First-principles data

When the H_i–Ga_As complex in gallium(III) arsenide (charge 0, spin 1/2, about Cs symmetry, nucleus: As with 4 Ga at 2.44 to 2.47 Å, 3.95 Å from the atom with the most spin, mean of 2 alike) is calculated with HSE06 (remark: the isotropic part lacks core polarization; in a test radical the isotropic part was over 25% off the all-electron value), the isotropic part of the ⁷⁵As hyperfine interaction is 31.9 MHz and the ⁷⁵As anisotropic HFCC (A∥ − A_iso)/2 is 13.6 MHz.
When a Pd_Al center in aluminium nitride (charge -3, no free-carrier scattering, 1e20 defects/cm³, averaged over directions) is calculated with PBEsol (partly with r2SCAN force constants) + T-matrix and Boltzmann transport (remark: the same calculation in r2SCAN missed its lab check on dopants that give free carriers; the defect's scattering is probably a little low; from a small supercell, whose images affect the defect strongly; rough, as an atom is too loosely held to be harmonic), the phonon heat conductivity at a temperature of 200 K is 123 W/m-K, the phonon heat conductivity at a temperature of 400 K is 81.7 W/m-K and the phonon heat conductivity at a temperature of 600 K is 62.3 W/m-K.
We ran r²SCAN on the H_i–O_C complex in zinc-blende carborundum (3C polytype, charge +1, C2v symmetry, local vibrational mode: the highest of 3) and found that its KE(defect H)/KE(mode) is 0.97 and its displacement angle θ relative to ⟨110⟩ (defect H) is 0 °.
We ran HSE06-D3(BJ)//r2SCAN+rVV10 on the reaction O-H* + SiHMe(OEt)2 → O-SiHMe(OEt)* + EtOH (first ligand exchange) on (101)-oriented alpha-cristobalite SiO2 with a silanol number of 4.9 OH/nm2 (all single silanols) (1.63 nm² cell) and found that its calculated pre-reaction bandgap of the thin slab with surface states included is 7.75 eV, its highest occupied level of the slab relative to the vacuum level before the reaction is -9.20 eV, its position of the initial slab's lowest empty electronic state relative to E_vac is -1.44 eV, its calculated thin-slab band gap including surface states at the transition state is 6.54 eV, its calculated thin-slab E_g including surface states after reaction and desorption of any gaseous byproduct is 6.93 eV and its vacuum-aligned highest occupied eigenvalue of the slab in the final state without any gas-phase product is -7.85 eV.
We ran HISS on a germanium dangling bond back-bonded to three germanium atoms near the interface of GeO2 with Ge(111) (1.0 Å into the Ge from interface 1, total charge 0, reaction: Ge• + H2 → Ge-H + H) (remark: one path at one site in one model; the released atom ends up bonded, not free; may include a change elsewhere in the stack; not checked against measurements) and found that its reverse reaction barrier is 1.19 eV.
We ran r²SCAN on a Ga atom (bonded to 4 O; 3.05 Å from the defect) at an O vacancy holding one H (charge +1; as H on metal; the missing O was bonded to 3 Ga; nearest metals Ga at 1.9 Å, Ga at 2.1 Å, Ga at 2.1 Å, Ga at 3.0 Å and Ga at 3.2 Å) in amorphous form of Ga2O3 (remark: not checked against measurements; a learned potential made the glass; without the cell's charged background, about 0.2 eV higher per unit of positive charge; with the core hole its sign may differ) and found that its initial-state Ga 1s core-level shift (CLS) from the mean Ga binding energy in the defect-free film is -0.08 eV and its Ga 1s binding energy shift without final-state effects, relative to the same atom in the absence of the defect is 0.07 eV.
We ran DD-RSH-CAM on a Cd_Al center in normal spinel magnesium aluminum oxide (remark: a lower state may be missing; this method missed its lab check on levels) and found that its ZPL of the conduction-band-to-defect transition (initial charge state 0) is 6.70 eV, its d_FC (electron capture, initial charge state 0) is 1.01 eV, its average phonon energy ⟨ħω⟩ for electron trapping at a defect of charge 0 is 80 meV, its lower bound on the Huang–Rhys factor S for electron capture in charge state 0 is 12.6, its classical barrier height E_b for radiationless electron capture at defect charge 0 is 8.02 eV and its PL band maximum ħω_max for radiative capture of a CBM electron in charge state 0 is 5.69 eV.
We ran GGA-PBEsol on Si diffusion along the coincidence interface of Rh(111) with N-terminated TiN(111) (matched at 16:13 surface cells, rotated by 13.9°, TiN strained by -0.4% and -0.4%) (remark: the same calculation in r2SCAN missed its lab check; an idealized interface) and found that its energy difference between substitutional Si and the most stable state of Si there is 0.00 eV and its E(Si_Rh + V_Rh pair) − E(most stable Si state there) is 0.64 eV.